Si: the Si(001) surface with 1 Al and 3 H added, structure 28f723; r²SCAN; energy relative to the starting structure: -1.85 eV